Calculated properties

## wurtzite zinc(II) oxide, pair made of Li incorporated on the Zn sublattice and Mg incorporated on the Zn sublattice, net charge 0, electron spin 1/2, roughly Cs local symmetry
PBEsol on HSE06 geometries results
remark: another electronic state than HSE06's
net spin magnetization summed over all Li sites: 0.00 electrons
net spin magnetization summed over all Mg sites: 0.00 electrons
net spin magnetization summed over all O sites: 0.82 electrons
net spin magnetization summed over all Zn sites: 0.18 electrons

## rock-salt magnesia, Li incorporated on the Mg sublattice, q = +1, S = 1, approx. Cs point group
DD-PBE0 on HSE06 geometries results
remark: HSE06, which gave the structure, may spread the hole too far
net spin magnetization summed over all Li sites: -0.01 electrons
net spin magnetization summed over all Mg sites: -0.05 electrons
net spin magnetization summed over all O sites: 2.06 electrons